DFT results

Within GGA-PBEsol, tetragonal V3Fe (space group No. 123) is found to have a V/N of 12.0 A^3/atom.

Re substituting for Bi in GeBi2Te4 (space group R-3m) (1 in 8) was studied in GGA-PBEsol, where its net spin magnetization integrated over the cell equals 2 μB and its maximum local spin moment equals 1.446 μB.

the (11-20) rhombohedral AgCu surface (space group No. 166) (6.9 Å film) was studied in r²SCAN, where its surface energy σ equals 1.18 J m⁻².

the (101) tetragonal Ir2AuSi2 surface (space group No. 139) (3.5 Å film) was studied in optB88-vdW (remark: doubtful), where its density of states within about 0.2 eV of the Fermi energy equals 0.294 states/eV per atom.